Calculated properties

We ran PBE on ordered W0.5Mo0.5Si2 (C2/m) (remark: doubtful: it includes the strain energy of another functional's geometry) and found that its formation energy is -0.41 eV per atom. We ran PBEsol on neutral antisite In on the Sc sublattice in ScInGa2O6 (R3) (pure-element reservoirs, 40-atom supercell) and found that its formation energy is 4.85 eV. When a neutral B vacancy (site 3 of 3) in molybdenum diboride (MoB2) (P63/mmc) (Mo-rich case, periodic cell with 48 atoms) is calculated with PBE (remark: doubtful), the formation energy is 0.04 eV. We ran HSEsol on a neutral monovacancy in elemental silicon (Si) (P-3m1) (supercell size: 36 atoms) and found that its net spin moment of the cell is 2 μB and its largest spin moment on one atom is 0.197 μB. When a two-dimensional structure of Ga6Te3SeS2 is calculated with r2SCAN+rVV10 (remark: doubtful: it includes the strain energy of another functional's geometry), the formation energy is -0.48 eV per atom. We ran r2SCAN+rVV10 on MgZn2Si3N6 (Cm) and found that its formation energy is -0.82 eV per atom. We ran LDA on a neutral Be-on-Zn antisite in BeZnSe2 (P3m1) (36-atom cell) and found that its calculated widest gap near the Fermi level is 2.493 eV and its calculated gap between filled and empty levels is 2.493 eV. We ran PBEsol on rock-salt vanadium(II) oxide (Fm-3m) and found that its lattice constant a is 4.191 Å. Experimentally, it has a = 4.08 Å. When Mg5SSe3Te(100) surface (Imm2) (4.3 Å thin film) is calculated with AM05, the ionization energy is 5.58 eV. We ran PBE+D3 on neutral antisite S on the Te sublattice (site 3 of 4) in Ga8Te4Se3S (P3m1) (supercell size: 48 atoms) and found that its calculated widest gap near the Fermi level is 0.330 eV and its calculated gap between filled and empty levels is 0.330 eV. When InGaAl2N4 (P-42m) is calculated with PBEsol, the lattice constant a is 4.562 Å and the lattice constant c is 4.546 Å. We ran PBE on Ba2LaNbO6(010) surface (C2/m) (12.3 Å thin film) and found that its surface energy is 0.92 J/m².